Computed values

Tc on Ge's site in rutile GeO2 in P42/mnm (charge +2, spin 1/2, about D2h symmetry, nucleus: O with 3 Ge at 1.88 to 1.93 Å, 3.33 Å from the atom with the most spin, mean of 4 alike) was studied in HSE06, where its ¹⁷O Fermi contact term equals -0.46 MHz, its anisotropic ¹⁷O hyperfine coupling constant b (A∥ = a + 2b) equals -0.27 MHz, its e²qQ/h for ¹⁷O equals 7.85 MHz, its quadrupole asymmetry parameter equals 0.01 and its Voronoi spin population of the atom equals 0.000 electrons.

zinc-blende-type ZnO alloyed with Sc, with cation-site fractions of 8.33% Sc and 4.17% compensating vacancies (fully relaxed, single Zn<sub>42</sub>Sc<sub>4</sub>O<sub>48</sub> SQS) was studied in HSE06 on r2SCAN+rVV10 geometries (remark: this method missed its lab check), where its computed E<sub>g</sub> (counting any defect levels) equals 2.7 eV.

Within r²SCAN, an O atom (bonded to 3 Ga; 3.40 Å from the defect) at an O vacancy (charge +2; the missing O was bonded to 3 Ga; nearest metals Ga at 1.7 Å, Ga at 2.1 Å, Ga at 2.8 Å, Ga at 3.1 Å and Ga at 3.6 Å) in amorphous Ga2O3 (remark: not checked against measurements; a learned potential made the glass; includes a lasting rearrangement of the glass; without the cell's charged background, about 0.2 eV higher per unit of positive charge; with the core hole its sign may differ) is found to have an O 1s binding energy shift without final-state effects, relative to the O average in the defect-free film of 0.27 eV and an O 1s binding energy shift in the initial-state approximation, relative to the same atom without the defect of 0.64 eV.

Within RPBE//r2SCAN+rVV10, the reaction Zn(C2H5)2(g) → ZnC2H5* + C2H5* (dissociative adsorption; ZnC2H5 goes to the As atom and C2H5 to the Al atom) at two bonded surface atoms (bare Al and bare As) on clean (110) AlAs (periodic cell with a 1.36 nm² cross section) (remark: not checked against measurements) is found to have a reactant E<sub>ad</sub> (negative for exothermic adsorption) of 0.28 eV and a reaction energy ΔE (separated reactants → product) of -0.66 eV.

The band of the free N-H stretch of hydrogen-bonded NH2 bonded to Si (one mode per cell) at the reacting site after the step N-HfCl2(NH2)* + NH3 → N-HfCl(NH2)2* + HCl (earlier: HfCl4 binds at N-H and loses Cl as HCl, then NH3 replaces the grafted group's Cl with NH2, releasing HCl) on β-Si<sub>3</sub>N<sub>4</sub>(0001) with 6.0 NH<sub>2</sub>/nm² and 6.0 NH/nm² (lateral cell size 1.5 nm²) was studied in rev-vdW-DF2 (remark: not checked against measurements; the product may have lower forms), where its IR intensity per cell from the dynamic dipole normal to the surface equals 0.9 km/mol.

The recoil ejection of Hf from the surface of monoclinic HfO<sub>2</sub>(-111), initially bare, with O replaced by 2 Br at 3.1 per nm² (outward normal recoil of Hf (5 Hf-O, 2 Hf-Br surface bonds, depth 2.43 Å below the top atom), cell area 1.31 nm², 0 K) was studied in r2SCAN+rVV10 on r2SCAN geometries (remark: not checked against measurements), where its single-point removal energy of neutral Hf with no geometry optimization equals 23.64 eV.

Within optB86b-vdW on r2SCAN geometries, Sb<sub>i</sub> diffusion in titanium disilicide (TiSi<sub>2</sub>) in Fddd, #70 (cell setting with a < b < c) (remark: not checked against measurements) is found to have an activation energy for migration in three dimensions of 2.04 eV and a solution energy at the highest saddle point, relative to bulk Sb of 5.25 eV.

Within optB88-vdW on rev-vdW-DF2 geometries, an ordered monolayer of the alcohol C8H18O (R-OH → RO* + ½ H2, R = octyl) on adsorbate-free Ni(111) surface (surface density 4.81 molecules per nm², 1 in each cell) (remark: not checked against measurements; noisy by about 0.05 eV) is found to have a work function of the unfunctionalized surface of 5.38 eV.

O<sub>i</sub>-Zr<sub>In</sub> in bixbyite indium(III) oxide in Ia-3, #206 (ground-state structure at each charge state q) was studied in r²SCAN (remark: the pair may not be bound; the supercell may bias an open shell's anisotropy; not checked against measurements), where its lowest principal value of the force dipole tensor at defect charge q = +2, Fermi level at the top of the valence band (positive when it dilates the crystal) equals 7.8 eV, its intermediate principal value of the elastic dipole tensor (positive = expansive) for charge state +2, Fermi level at the VBM equals 9.3 eV and its maximum principal elastic dipole, charge +2, E<sub>F</sub> − E<sub>VBM</sub> = 0 (positive for expansion) equals 13.7 eV.

the reaction AlBrCl* → AlCl* + Br* on Al-terminated D023-ZrAl<sub>3</sub>(110) was studied in rev-vdW-DF2 (remark: this method missed its lab check), where its reaction barrier measured from the adsorbed reactant equals 0.20 eV.

Within transition-state theory on PBEsol, an individual Pt adatom at the Rh(111) B-step with triangular microfacets (remark: the same calculation in r2SCAN+rVV10 missed its lab check on barriers) is found to have a single-path rate of terrace migration by hopping at 25 °C of 3.5e+08 s⁻¹, a single-path rate of terrace migration by hopping at 100 °C of 1.9e+09 s⁻¹, a single-path rate of terrace migration by hopping at 250 °C of 1.3e+10 s⁻¹ and a single-path rate of terrace migration by hopping at 400 °C of 3.7e+10 s⁻¹.

Within harmonic transition-state theory on RPBE//rev-vdW-DF2, the reaction Al(N(CH3)2)(iPr-amd)* → Al(N(CH3)2)* + iPr-amd* on Al/Cu-terminated θ-CuAl2(101) (iPr-amd: N,N'-diisopropylacetamidinate) (remark: the saddle has no imaginary mode on a rigid slab; the surface itself rearranges; the barrier may be too low, as DFT didn't follow the whole path; DFT didn't follow the whole path) is found to have a log10(k<sub>f</sub>/s⁻¹) at 200 °C of -4.7, a log10(k<sub>f</sub>/s⁻¹) at 300 °C of -1.7, a log10(k<sub>f</sub>/s⁻¹) at 400 °C of 0.4 and a log10 of the reverse rate constant in s⁻¹ at 300 °C, per site at unit coverages of 5.9.

An O atom (bonded to 3 In and 1 Zn; 2.50 Å from the defect) at an O vacancy holding two H (charge +2; as one H on metal and a hydroxyl; the missing O was bonded to 1 In and 2 Zn; nearest metals Zn at 1.9 Å, Zn at 2.0 Å, In at 2.1 Å, In at 3.3 Å and Ga at 3.4 Å) in non-crystalline In–Ga–Zn oxide with [In]:[Ga]:[Zn] = 3:1:2 was studied in LAK on r2SCAN geometries (remark: such values missed their lab check; a learned potential made the glass), where its electric quadrupole coupling constant C_Q of the O-17 nucleus equals 2.64 MHz.

the splitting of surface-bound Ta(NH<sub>2</sub>)I<sub>4</sub> into surface-bound TaI<sub>4</sub> and NH<sub>2</sub> on the nitrogen-terminated (10-11) face of the epsilon phase of TaN was studied in harmonic transition-state theory on RPBE//rev-vdW-DF2 (remark: the barrier may be far too high, as the path may not begin at the reactant's lowest pose; only an estimate, as no saddle converged), where its log10(k<sub>f</sub>/s⁻¹) at 200 °C equals 2.2, its log10(k<sub>f</sub>/s⁻¹) at 300 °C equals 4.1, its log10(k<sub>f</sub>/s⁻¹) at 400 °C equals 5.5 and its log10 of the reverse rate constant in s⁻¹ at 300 °C, per site at unit coverages equals -1.1.

H<sub>i</sub>-N<sub>O</sub> in alpha-quartz silica (N↑ − N↓ equivalent to 1 μB at q = -1 and 0 μB at q = -2, higher-lying local minimum at q = -2) was studied in DD-r2SCAN (remark: one charge is never the lowest (negative U); the pair isn't bound at some charges), where its (−/2−) defect level above the top of the valence band equals 8.04 eV and its (−/2−) defect level below the bottom of the conduction band equals 2.54 eV.

aqueous [GeF(OH)<sub>3</sub>(H<sub>2</sub>O)] + 2 H⁺ + 2 e⁻ ⇌ [GeF(OH)(H<sub>2</sub>O)] + 2 H<sub>2</sub>O was studied in ωB97M-V/SMD//B3LYP-D4 with 12 explicit outer waters (remark: the method's mean absolute error on like measurements is 0.19 V), where its standard reduction potential vs. SHE equals -0.23 V.

Within HSE06 on r2SCAN geometries, an In atom (bonded to 6 O; 3.93 Å from the defect) at an O vacancy (charge 0; the missing O was bonded to 1 Ga and 2 Zn; nearest metals Zn at 1.6 Å, Ga at 1.6 Å, Zn at 2.1 Å, Zn at 3.3 Å and Ga at 3.3 Å) in non-crystalline In–Ga–Zn oxide with [In]:[Ga]:[Zn] = 1:1:2 (remark: such values missed their lab check, which had only other elements; a learned potential made the glass; includes a lasting rearrangement of the glass; the sign means little, as η is near 1) is found to have a nuclear quadrupole interaction constant C_Q(¹¹⁵In) of -147 MHz.

Within r²SCAN, the Cl dopant at the O site of amorphous Ga-Zn-O with cation ratio Ga:Zn = 2:1 (mean across sites) (remark: a learned potential made the glass; not checked against measurements; some of its traps are shallow in r2SCAN, and may ionise in a larger cell) is found to have a (+/−) defect level below the bottom of the conduction band of -0.38 eV.

the Cl dopant at the O site of amorphous Ga-Zn-O with cation ratio Ga:Zn = 1:2 (mean across sites) was studied in HSE06 (remark: a learned potential made the glass; not checked against measurements; some of its traps are shallow in r2SCAN, and may ionise in a larger cell), where its (+/−) defect level below the bottom of the conduction band equals -0.37 eV.

Within harmonic transition-state theory on r2SCAN+rVV10//rev-vdW-DF2, CH<sub>3</sub>NHCH<sub>2</sub>CH<sub>2</sub>N(CH<sub>3</sub>)CH<sub>3</sub>(a) → CH<sub>3</sub>N(CH<sub>3</sub>)CH<sub>2</sub>CH<sub>2</sub>NCH<sub>3</sub>(a) + H(a) on the Al-terminated (10-11) face of Ni<sub>2</sub>Al<sub>3</sub> (remark: the same calculation in rev-vdW-DF2 missed its lab check on barriers) is found to have a log10(k<sub>f</sub>/s⁻¹) at 200 °C of 6.9, a log10(k<sub>f</sub>/s⁻¹) at 300 °C of 8.0, a log10(k<sub>f</sub>/s⁻¹) at 400 °C of 8.8, a log10 of the reverse rate constant in s⁻¹ at 300 °C, per site at unit coverages of -0.6 and a reactive sticking coefficient at 300 °C (log10) of 0.0.

The Er<sub>Ti</sub> defect in rhombohedral BTO was studied in r2SCAN with HSE06 band edges (remark: a further charge may be stable; this method missed its lab check), where its most positive thermodynamically stable charge state equals 1 e and its lowest charge state that is stable equals -1 e.

Ga on Mo's site in 2H-MoTe2 in P63/mmc was studied in r2SCAN+rVV10, where its gallium Bader net charge at a total defect charge of -2 equals 0.68 e.

Within PBEsol on r2SCAN geometries, the Ag<sub>Zr</sub> defect in zirconium carbide (ZrC) in Fm-3m, #225 (remark: not checked against measurements) is found to have a dissolution energy of Ag with elemental bulk Ag and Zr as reference states of 7.30 eV.

A C atom (in CH3Al; bonded to 3 H and Al) of reacted AlMeCl2 (split into CH3Al (on Co) and 2 × Cl (on Co)) on bare Co(0001) slab (surface coverage 1.19 nm⁻²) was studied in RPBE ΔSCF on r2SCAN+rVV10 geometries (remark: its lab check passed, but had no case like this; other products may be lower; the hole is probably overscreened in this small cell), where its C 1s core-level binding energy relative to E<sub>F</sub> (calibrated against one experimental peak) equals 283.59 eV.

Within HSE06, the Mo<sub>Zn</sub> defect in zinc orthostannate (Zn<sub>2</sub>SnO<sub>4</sub>) in P4<sub>1</sub>22, #91 (Wyckoff 4a site, 6-fold coordinated by O, mean neighbour distance 2.13 Å) (remark: a lower state may be missing) is found to have a full width at half maximum of the emission band at 300 K for electron capture at charge +3 of 0.68 eV.

Within r2SCAN on HSE06 geometries, Zr<sub>Al</sub>-Ti<sub>Al</sub> in wurtzite aluminum nitride (charge 0, spin 1, about Cs symmetry, nucleus: Ti with 4 N at 1.99 to 2.10 Å, part of the defect and with the most spin) (remark: the ground state is unsure) is found to have a Voronoi spin population of the atom of 1.035 electrons.

Within PBE0-D3(BJ)//ωB97X-D3(BJ), the gas-phase dissociation CrO2Et2 → Cr(O)Et2 + O (remark: not checked against measurements; the double hybrid and the other functionals disagree) is found to have a bond strength (BDE, 0 K) of 4.92 eV.

Within r2SCAN+rVV10, the reaction AlMe2(OiPr) → AlMe(OiPr)* + Me* (dissociative adsorption) on bare monoclinic ZrO2(-111) (1.33 nm² cell) is found to have a d(Al–O) of the new bond in the product of 1.78 Å and a d(C–Zr) of the new bond in the product of 2.28 Å.

Within r2SCAN+rVV10, trisilylamine adsorbed on Si(110), with one H on each top Si atom (coverage 0.80 per nm², intact) is found to have a shortest nonbonded distance from Si of the adsorbed species to H of the substrate surface of 2.99 Å.

Within r²SCAN, an O atom (bonded to 4 In; to 3 In without the defect; 2.67 Å from the defect) at interstitial H (charge -1; as H on metal; nearest metals In at 1.8 Å, In at 2.1 Å, In at 2.8 Å, Ga at 3.1 Å and In at 3.2 Å) in non-crystalline In–Ga–Zn oxide with [In]:[Ga]:[Zn] = 2:1:1 (remark: not checked against measurements; a learned potential made the glass; usually not the lowest form at this charge; without the cell's charged background, about 0.2 eV higher per unit of positive charge; with the core hole its sign may differ) is found to have an O 1s binding energy shift without final-state effects, relative to the O average in the defect-free film of -0.26 eV and an O 1s binding energy shift in the initial-state approximation, relative to the same atom without the defect of -0.16 eV.

The reaction Si-N + HBr → Si-Br + H-N of one molecule with one Si-N bond in a-Hf<sub>2</sub>Si<sub>2</sub>O<sub>5</sub>N<sub>2</sub> (lowest value found among bonds of this type) was studied in rev-vdW-DF2 on r2SCAN+rVV10 geometries (remark: barely checked against measurements; a learned potential made the glass; probably about 0.2 eV too low, to judge by coupled cluster on molecules; the search is unsure in glasses with a metal; the molecule may have easier ways to react; the attacked bond doesn't fully break; a higher saddle may lie on the way), where its E(TS) − E(free molecule) − E(empty glass) equals 1.89 eV.

Within r2SCAN with HSE06 band edges, the Ni<sub>In</sub> defect in InAlP<sub>2</sub> in P-4m2, #115 (remark: a further charge may be stable; this method missed its lab check) is found to have a lowest charge state that is stable of -2 e.